Simulation summary

compound, space group, case, method, computed energy gap [eV]
Ca4As3, I-43d, non-spin-polarized, DFT-PBE, 0.00